Computed values

caesium tetrathiomolybdate [Pnma, no. 62] by a photovoltaic cell's simulation (drift-diffusion, with HSE06's gap and AMSET on r²SCAN's bands) => cell efficiency under the laser at 405 nm 58.7 %, fill factor under the laser at 405 nm 88 %, short-circuit current per watt under the laser at 405 nm 326 mA/W, open-circuit voltage under the laser at 405 nm 2.06 V